Simulation summary

DFT-PBEsol run on CsYCdBr6 in P312 finished: stiffness matrix element C33 = 11.93 GPa, stiffness matrix element C44 = 4.86 GPa, Poisson's ratio νH in the Hill approximation = 0.343, longitudinal sound velocity vl (polycrystalline) = 2.193 km/s, transverse elastic wave velocity in the polycrystal = 1.072 km/s, Debye temperature from elastic constants = 105.2 K
DFT-PBEsol run on Sc3ZnAl2 in P4/mmm finished: stiffness matrix element C33 = 98.80 GPa, stiffness matrix element C44 = 89.85 GPa, Poisson's ratio νH in the Hill approximation = 0.259, longitudinal sound velocity vl (polycrystalline) = 6.200 km/s, transverse elastic wave velocity in the polycrystal = 3.536 km/s, Debye temperature from elastic constants = 442.3 K
DFT-PBEsol run on CdMg4SSe4 in I-4m2 finished: stiffness matrix element C33 = 58.67 GPa, stiffness matrix element C44 = 22.88 GPa, Poisson's ratio νH in the Hill approximation = 0.360, longitudinal sound velocity vl (polycrystalline) = 4.437 km/s, transverse elastic wave velocity in the polycrystal = 2.073 km/s, Debye temperature from elastic constants = 235.3 K
DFT-PBEsol run on Zr2VMo3N6 in P312 finished: stiffness matrix element C33 = 764.6 GPa, stiffness matrix element C44 = 244.1 GPa, Poisson's ratio νH in the Hill approximation = 0.240, longitudinal sound velocity vl (polycrystalline) = 8.517 km/s, transverse elastic wave velocity in the polycrystal = 4.984 km/s, Debye temperature from elastic constants = 756.9 K
DFT-PBEsol run on Ta3TiMo2 in P4/mmm finished: stiffness matrix element C33 = 297.0 GPa, stiffness matrix element C44 = 56.26 GPa, direction-averaged ωp = 6.076 eV, in-plane Drude plasma frequency = 6.791 eV, Drude plasma frequency for light polarized along c = 4.303 eV, direction-averaged ρλ = 6.643 10⁻¹⁶ Ω m²
DFT-HSE06 run on Cu2PdZn4 in I4/mmm finished: stiffness matrix element C33 = 118.3 GPa, stiffness matrix element C44 = 61.80 GPa, Poisson's ratio νH in the Hill approximation = 0.324, longitudinal sound velocity vl (polycrystalline) = 4.455 km/s, transverse elastic wave velocity in the polycrystal = 2.276 km/s, Debye temperature from elastic constants = 307.9 K
DFT-HSE06 run on VW2N3 in R32 finished: stiffness matrix element C33 = 859.2 GPa, stiffness matrix element C44 = 199.3 GPa, Poisson's ratio νH in the Hill approximation = 0.260, longitudinal sound velocity vl (polycrystalline) = 7.341 km/s, transverse elastic wave velocity in the polycrystal = 4.180 km/s, Debye temperature from elastic constants = 653.5 K
HSE03 run on MgYAlSi2 in P3m1 finished: stiffness matrix element C33 = 130.3 GPa, stiffness matrix element C44 = 57.48 GPa, Poisson's ratio νH in the Hill approximation = 0.217, longitudinal sound velocity vl (polycrystalline) = 6.791 km/s, transverse elastic wave velocity in the polycrystal = 4.083 km/s, Debye temperature from elastic constants = 485.7 K